According to r²SCAN+rVV10, a wurtzite GaN(0001) slab between two MoSi2(110) contacts held at equal potential (8 cation planes thick, tetragonal MoSi2 strained to fit the film, single domain) (remark: not checked against measurements) has a bulk value of the average out-of-plane cation–anion polar shift of 0.64 Å.
At the optB88-vdW//r²SCAN+rVV10 level, the reaction O-H* + Ru(PhEt)(Et-chd) → O-Ru(PhEt)(Et-chd·H)* (Ru(PhEt)(Et-chd) = (1-ethyl-1,4-cyclohexadiene)(ethylbenzene)ruthenium) at a full inhibitor layer of acetic acid (bound by AcOH + OH* → C2H3O2* + H2O; 0.7 per nm²) on methylated a-SiO2 (SiOCH model) with 2.8 Si-CH3 and 1.4 OH per nm² (1.45 nm² cell) (remark: not checked against measurements; crowded by its periodic images; one patch of a glass that a learned potential made; the slab may have a lower form) shows a reaction barrier from the adsorbed state of 1.81 eV.
According to one-shot HSE06 on r²SCAN+rVV10 orbitals and geometries, a free-standing (110) film of 7 cation layers cut from rock salt (Fm-3m) AlN (bare) (remark: not checked against measurements; the k-mesh can miss a band edge) has a mean IE of the two faces of 5.37 eV, a depth of the conduction band minimum below the vacuum level, averaged over both faces of 3.08 eV and a theoretical energy gap (counting any surface states) of 2.3 eV.
According to r²SCAN+rVV10, the band of the O-H stretch of hydrogen-bonded OH bonded to two Hf (2 modes per cell) at the reacting site before the step O-H* + WF6 → O-WF5* + HF on hydroxylated (-111) surface of monoclinic HfO2 with 2.3 terminal OH/nm² and 2.3 bridging OH/nm² (1.3 nm² cell) has a bond length averaged over the stretching bonds of 0.997 Å, a Cartesian force constant of the bonded pair projected onto the bond axis of 34.0 eV/Å² and a H-bond length d(H···O) of 1.73 Å.
According to harmonic transition-state theory on RPBE//rev-vdW-DF2, the CH2OH* → CH2* + OH* step on the Ni-terminated (100) facet of δ-Ni2Si, indexed with b < a < c has a log10 of the rate constant of the forward reaction in s⁻¹ at 200 °C of 7.8, a log10 of the rate constant of the forward reaction in s⁻¹ at 300 °C of 8.8, a log10 of the rate constant of the forward reaction in s⁻¹ at 400 °C of 9.5 and a log10(k_rev/s⁻¹) at 300 °C, per site at unit coverages of 2.3.
According to harmonic transition-state theory on optB88-vdW//rev-vdW-DF2, the reaction of adsorbed cyclo[C(CHCH3)CHCHCHCH] with adsorbed O to adsorbed cyclo[C(CHCH2)CHCHCHCH] and OH on Ru(10-11) (remark: the same calculation in rev-vdW-DF2 missed its lab check on barriers) has a log10 of the site-normalized forward rate constant in s⁻¹ at unit coverages, 200 °C of 0.3, a log10 of the site-normalized forward rate constant in s⁻¹ at unit coverages, 300 °C of 2.5, a log10 of the site-normalized forward rate constant in s⁻¹ at unit coverages, 400 °C of 4.0 and a log10(k_rev/s⁻¹) at 300 °C, per site at unit coverages of 3.7.
According to PBE0-D3(BJ), gaseous LaCp2(SiH3) has a minimum La-C distance from the central atom to a ligand of 2.744 Å, a longest La–C coordination distance at the La center of 2.789 Å, a La-L bond length (L bound through Si) of 3.037 Å, a q_IAO of the central La of 1.01 e and a QTAIM charge on the central La of 1.76 e.
According to r²SCAN + SOC + Boltzmann transport with a constant mean free path, orthorhombic RuAl6 [#63] (r2SCAN structure, axes b < a < c) (remark: not checked against measurements) has an orbital MR (B ⊥ I, Bλ = 100 T nm, three-axis average) of 4.1 %, an orbital MR (B ⊥ I, Bλ = 1000 T nm, three-axis average) of 110 %, an orbital Δρ/ρ (B ∥ I, three-axis average, Bℓ = 100 T nm) of 1.8 % and an orbital Δρ/ρ (B ∥ I, three-axis average, Bℓ = 1000 T nm) of 21 %.
According to r²SCAN + Boltzmann transport with electron-phonon scattering, B2 LuIr [Pm-3m] (remark: this method missed its lab check on Hall coefficients for a constant mean free path; may not be converged) has a low-field Hall coefficient R0 at T = 295 K of 6.45 ×10⁻¹⁰ m³/C and a Hall mobility limited by electron-phonon scattering at T = 295 K of 190 cm² V⁻¹ s⁻¹.
According to scalar-relativistic r²SCAN, the aluminum–rhodium neutral-atom pair in isolation (lowest electronic state found, positive if the Rh end is positive) has a μ at 0.2 Å separation of -1.41 D, a μ at 0.25 Å separation of -2.40 D, a μ at 0.3 Å separation of -3.17 D, a μ at 0.35 Å separation of -3.89 D, a μ at 0.4 Å separation of 0.00 D and a μ at 0.45 Å separation of 0.50 D.
According to optB88-vdW//r²SCAN+rVV10, the reaction HfCl4 → HfCl3* + Cl* on pristine (100) surface of TiN (1.16 nm² cell) (remark: r2SCAN+rVV10 missed its lab check on barriers) has a reaction barrier from the adsorbed state of 1.51 eV and a ΔE‡ relative to the separated reactants of -1.84 eV.
At the PBE0-D3(BJ)//ωB97X-D3(BJ) level, the product complex of the gas-phase ligand exchange Al(CH3CH(CH3)O)(CH3)2 + SiH2Cl2 → Al(CH3)2Cl + SiH2ClOCH(CH3)2 (singlet) (remark: not checked against measurements) shows a relative enthalpy at 298 K (vs. separated reactants) of -121.4 kJ/mol.
According to CCSD(T)//ωB97X-D3(BJ), the gas-phase ion-pair formation e⁻ + SiMe2(NHMe) → SiMe2⁻ + NHMe⁺ (rearranged) + e⁻ (remark: not checked against measurements) has a thermodynamic threshold (T = 0 K) of 8.65 eV.
At the scalar-relativistic LDA level, the aluminum–technetium neutral-atom pair in isolation (lowest electronic state found, relative to the separate atoms) (remark: not checked against measurements) shows a two-body interaction energy at 1.1 Å separation of 59.35 eV, a two-body interaction energy at 1.2 Å separation of 37.36 eV, a two-body interaction energy at 1.3 Å separation of 23.18 eV, a two-body interaction energy at 1.4 Å separation of 13.99 eV, a two-body interaction energy at 1.5 Å separation of 7.711 eV and a two-body interaction energy at 1.6 Å separation of 3.653 eV.
At the ωB97X-D3(BJ) level, gaseous SiF2I2 (name: difluorodiiodosilane) shows a distance between the central Si atom and a coordinating F atom of 1.582 Å, a distance between the central Si atom and a coordinating I atom of 2.381 Å, a F–Si–F angle of 107 deg, an angle between the Si–F and Si–I bonds of 109 deg and an I–Si–I angle of 113 deg.
At the r2SCAN meta-GGA level, an O atom (neighbours Ga at 1.82 Å (which has 3 O), Zn at 2.01 Å (4 O), In at 2.06 Å (6 O); 2.92 Å from the defect) at an O vacancy (charge +1; the missing O was bonded to 1 Ga and 2 Zn; nearest metals Ga at 1.8 Å, Zn at 2.0 Å, Zn at 2.2 Å, Zn at 3.0 Å and Ga at 3.6 Å) in a-InGaZnO4 (low density, 5.24 g/cc) (remark: a learned potential made the glass; this form is never the stable one in HSE06) shows a local s spin magnetization inside the PAW sphere of 0.006 electrons and an α minus β p-electron population in the atom's PAW sphere of 0.094 electrons.
At the r2SCAN meta-GGA level, GaN (wurtzite), Zn content 16.7% and Ta content 8.33% of cation sites (stress-free, one quasi-random Ga36Zn8Ta4N48 cell, lowest unconstrained path found for polarization reversal in 48 formula units) (remark: not checked against measurements) shows a polarization switching barrier of 104.9 meV per formula unit.
According to ωB97M-V/SMD//B3LYP-D4, the first transition state in the aqueous oxidation of the Si-Si bond of SiH(OH)2-SiH3 (a cluster model of silicon) by peracetic acid (3 further explicit waters, etchant at 1 mol/L, multistep oxidation; at this point: Si-O forms and H transfer) has a Wiberg bond index of the Si–Si bond to the leaving group of 0.92, an intrinsic atomic orbital partial charge on the central silicon atom of 1.22 e, a q_IAO(leaving Si) of 0.30 e and a WBI of the forming Si–O bond of 0.24.
At the r²SCAN-D4/SMD//B3LYP-D4 with 12 explicit outer waters level, the aqueous equilibrium [VO(H2O)5]²⁺ + NH3 ⇌ [VO(NH3)(H2O)4]²⁺ + H2O (remark: the same calculation in ωB97M-V/SMD missed its lab check; the method's mean absolute error on like measurements is 1.9 log units; a structure keeps a stray imaginary mode) shows a lg K for complex formation at 25 °C of 5.2.
At the r2SCAN meta-GGA level, a Zn atom (bonded to 4 O; 3.30 Å from the defect) at an O vacancy holding one H (charge +1; as H on metal; the missing O was bonded to 1 In and 3 Zn; nearest metals Zn at 1.9 Å, Zn at 2.0 Å, Zn at 2.1 Å, Zn at 2.7 Å and In at 3.0 Å) in a-In-Zn-O (cation ratio In:Zn = 1:1) (remark: such values missed their lab check; a learned potential made the glass; includes a lasting rearrangement of the glass; the sign means little, as η is near 1) shows a ⁶⁷Zn quadrupolar coupling constant C_Q of -17.3 MHz and an EFG tensor asymmetry of 0.94.
At the HISS level, a Si dangling bond (backed by three Si, a model of the Pb1 centre) with added NH2 near the interface of SiO2 on (001) silicon (0.7 Å into the Si from interface 2) (remark: one site in one model; the site was built around H, so may be tight; a lower structure may be missing; not checked against measurements) shows a passivation reaction energy (negative if exothermic) exchanging atoms with N2 molecules and H2 molecules (Fermi level at mid-gap of Si) of -2.43 eV and a ΔE_pass (from NH3, 1/2 H2 released, EF at Si midgap, negative if exothermic) of -1.20 eV.
At the ωB97M-V/SMD//B3LYP-D4 level, the second intermediate in the aqueous cleavage of the Si-N bond of Si(NH2)3-NH2 (a cluster model of silicon nitride) by water (helped by ethylenediamine) (3 further explicit waters, etchant at 1 mol/L, associative path; at this point: adduct) shows a Wiberg index of the scissile Si–N bond to the leaving group of 0.33, an intrinsic atomic orbital partial charge on the central silicon atom of 1.71 e, a q_IAO(leaving N) of -0.77 e and a Wiberg bond order of the new Si–O bond of 0.69.
According to harmonic transition-state theory on rev-vdW-DF2, the elementary step BBB* → B2* + B* at the Al/Ir-terminated (110) surface of IrAl (remark: this method missed its lab check on barriers) has a log10 of the rate constant of the forward reaction in s⁻¹ at 200 °C of 1.3, a log10 of the rate constant of the forward reaction in s⁻¹ at 300 °C of 3.3, a log10 of the rate constant of the forward reaction in s⁻¹ at 400 °C of 4.8 and a log10(k_rev/s⁻¹) at 300 °C, per site at unit coverages of 5.5.
According to r²SCAN+rVV10, wurtzite GaN with Mg on 16.7% of the cation sites and Nb on 8.33% of the cation sites (stress-free, one quasi-random Ga36Mg8Nb4N48 cell) (remark: this method missed its lab check) has an electronic dielectric constant in the basal plane of 5.63 and an electronic dielectric constant along [0001] of 5.79.
According to HSE06 ΔSCF on r²SCAN+rVV10 geometries, a C atom (in a molecule with no bond to the surface; bonded to 2 O and C) of intact adsorbed acetic acid on (0001)-oriented α-Al2O3 with its surface hydroxylated to 15.3 bridging OH per nm² (coverage 0.73 per nm²) (remark: not checked against measurements; less sure, as electrons probably drifted into a level that the hole pulls down) has a ΔBE(C 1s) vs. C bonded to 2 O and C in AcOH(g) of -1.60 eV.
According to r²SCAN+rVV10, an isolated slab with 5 metal-atom layers built from bulk P21/c Hf0.5Zr0.5O2 in the (111) orientation (Hf and Zr in alternate planes, with 3 H2O taken up on each face per 49 Å² cell) (remark: this method missed its lab check) has a surface energy (mean of both faces, relative to the crystal and free H2O at 0 K) of 0.1 J m⁻² and an integral adsorption energy per H2O, starting from the uncovered film (negative for exothermic uptake) of -1.554 eV.
At the r²SCAN+rVV10 level, one H2 molecule in a-Nb2O5 (at one cell's lowest site, centred 2.46 Å from the nearest atom of the undisturbed glass, closest contact H to Nb 2.46 Å, at rest) (remark: a learned potential made the glass) shows an atoms-in-molecules (AIM) net molecular charge of 0.02 e, a molecular bond length of 0.754 Å, a largest shift in position of a host atom of 0.14 Å and an energy cost of deforming the glass of 0.04 eV.
At the DFT (PBEsol) level, wurtzite-type AlN with lanthanum on 16.7% of the cation sites, filling adjoining basal planes sequentially (stress-free, Al40La8N48 cell, uniform polarization reversal through the layered hexagonal structure) (remark: not checked against measurements) shows a polarization switching barrier of 332.3 meV per formula unit, an energy difference between the reversed and initial states at fixed dopant positions of 0.1 meV per formula unit and a Ps = ΔP/2 along the c axis of 119.8 μC cm⁻².
According to r²SCAN-D4//ωB97X-D3(BJ), the reactant complex of the gas-phase oxidative addition CuCp + NH3 → CuH(NH2)Cp (singlet) (remark: not checked against measurements) has a relative enthalpy at 298 K (vs. separated reactants) of -152.9 kJ/mol.
At the rev-vdW-DF2 level, decomposition of adsorbed SiH3SiHSiH3 to adsorbed SiH3SiH and adsorbed SiH3 on Co/Si-terminated CoSi(100) (remark: not checked against measurements) shows a ΔE_rxn (species adsorbed separately) of 0.38 eV.
According to r²SCAN with HSE06 band edges, interstitial Cu in hexagonal La2O3 [P-3m1] (remark: a lower state may be missing; less sure for a partly filled d or f shell; r2SCAN misplaces the host's 4f levels; the host's gap may be too narrow) has an ε(3+/2+) − Ev of 1.12 eV, an Ec − ε(3+/2+) of 4.17 eV, an ε(2+/+) − Ev of 1.40 eV, an Ec − ε(2+/+) of 3.89 eV, an ε(+/-) − Ev of 4.00 eV and an Ec − ε(+/-) of 1.29 eV.
At the r2SCAN meta-GGA level, an ordered alloy formed by replacing 1 out of every 6 Ga atoms with Al in GaN [#186] (wurtzite structure, neutral Ga5AlN6 cell of symmetry P31m, in tension along [0001], other stresses relaxed) shows a volumetric strain at a tensile strain of 1% of 0.6 %, a volumetric strain at a tensile strain of 2.5% of 1.6 %, a volumetric strain at a tensile strain of 5% of 3.4 %, a volumetric strain at a tensile strain of 7.5% of 5.2 %, a volumetric strain at a tensile strain of 10% of 7.4 % and a volumetric strain at a tensile strain of 12.5% of 9.6 %.